crystal & space group & system & functional & remark & theoretical band gap [eV] \\
\hline
orthorhombic IrY$_{3}$O$_{7}$ & Cmcm, #63 & - & HISS & doubtful & 1.6 \\
monoclinic NiPt$_{3}$Ta & C2/c, #15 & (001) facet, slab thickness = 4.4 Å & HSE12s & - & 0.0 \\
Cu$_{2}$Au$_{3}$ & - & (001)-oriented film, film thickness ca. 13 Å, Miller indices {111} in the underlying tetragonal lattice, Zn substitution at the outermost Au positions & HISS+SOC & - & 0.0 \\
MoWTa & - & (100)-oriented film, slab thickness of about 13 Å & HSE06 hybrid DFT & - & 0.0 \\
YCuBC & P4/nmm & (100) surface, 7.1 Å film & DFT (PBEsol) & - & 0.0 \\
monoclinic W$_{8}$Nb$_{2}$Ta & C2/m, #12 & (001) facet, slab thickness = 6.9 Å & N12 & - & 0.0 \\
cubic CrK$_{3}$H$_{6}$ & Fm$\bar{3}$m, #225 & - & DFT (PBEsol) & - & 1.9 \\
tetragonal Ag$_{2}$AuMg$_{3}$ & P4/mmm, #123 & - & r2SCAN meta-GGA & - & 0.0 \\